Simulation summary

[HSE06 on r2SCAN+rVV10 geometries] 4-layer stack of H-MoTe2 in AbA BaB AbA BaB stacking, stacking listed bottom to top, anions in uppercase (remark: not checked against measurements): wavefunction weight on layer 1 from the bottom at the conduction band edge Ec = 14 %, wavefunction weight on layer 2 from the bottom at the conduction band edge Ec = 36 %, wavefunction weight on layer 3 from the bottom at the conduction band edge Ec = 36 %, wavefunction weight on layer 4 from the bottom at the conduction band edge Ec = 14 %
[r2SCAN+rVV10] a 4-layer stack of MoS2 in AbA CaC AcA CaC stacking, sites lettered from the bottom, anions in capitals (remark: not checked against measurements): wavefunction weight on layer 1 from the bottom at the conduction band edge Ec = 8 %, wavefunction weight on layer 2 from the bottom at the conduction band edge Ec = 33 %, wavefunction weight on layer 3 from the bottom at the conduction band edge Ec = 42 %, wavefunction weight on layer 4 from the bottom at the conduction band edge Ec = 17 %